compound & system & theory & remark & v$_L$ along c at constant D [km/s] \\
\hline
wurtzite Al0.67Sc0.33N with Y on 2.08% of the cation sites & stress-free, one quasi-random Al31Sc16YN48 cell & r2SCAN meta-GGA & - & 8.69 \\
wurtzite Al0.67Sc0.33N with B on 8.33% of the cation sites & (0001) film at +2% biaxial strain, one quasi-random Al28Sc16B4N48 cell & DFT-LDA & not checked against measurements & 7.91 \\
wurtzite-type AlN with magnesium substituted on 8.33% and hafnium on 8.33% of the cation sites & (0001)-oriented film at +1% biaxial strain, single Al$_{40}$Mg$_4$Hf$_4$N$_{48}$ special quasirandom structure & DFT (PBEsol) & not checked against measurements & 8.64 \\
Nd-substituted wurtzite AlN (16.7% cation-site substitution) & fully relaxed, single Al$_{40}$Nd$_8$N$_{48}$ SQS & DFT-LDA & - & 8.54 \\
Ca-substituted wurtzite ZnO (25% cation-site substitution) & (0001)-oriented film at -3% biaxial strain, single Zn$_{36}$Ca$_{12}$O$_{48}$ special quasirandom structure & DFT (PBEsol) & not checked against measurements & 6.37 \\
wurtzite AlN doped with 8.33% B on the cation sites, with the dopants aligned in continuous columns along the c axis & σ = 0, Al$_{44}$B$_4$N$_{48}$ supercell & HSE06 hybrid DFT & - & 11.25 \\
wurtzite GaN with Yb on 8.33% of the cation sites & stress-free, one quasi-random Ga44Yb4N48 cell & r2SCAN+rVV10 & not checked against measurements & 7.31 \\
wurtzite-type AlN with strontium substituted on 4.17% and tin on 4.17% of the cation sites & fully relaxed, single Al$_{44}$Sr$_2$Sn$_2$N$_{48}$ SQS & r2SCAN+rVV10 & - & 10.13 \\
Y-substituted wurtzite Al$_{0.83}$Sc$_{0.17}$N (2.08% cation-site substitution) & fully relaxed, single Al$_{39}$Sc$_8$YN$_{48}$ SQS & r2SCAN+rVV10 & - & 9.69 \\
In-substituted wurtzite Al$_{0.67}$Sc$_{0.33}$N (2.08% cation-site substitution) & fully relaxed, single Al$_{31}$Sc$_{16}$InN$_{48}$ SQS & DFT (PBEsol) & - & 8.33 \\
wurtzite GaN:Zn (18.8% of cation sites) with compensating N vacancies (6.25% of N sites) & fully relaxed, single Ga$_{39}$Zn$_9$N$_{45}$ SQS & r2SCAN+rVV10 & not checked against measurements & 7.42 \\
Gd-substituted wurtzite AlN (8.33% cation-site substitution) & (0001)-oriented film at -3% biaxial strain, single Al$_{44}$Gd$_4$N$_{48}$ special quasirandom structure & r2SCAN meta-GGA & not checked against measurements & 10.06 \\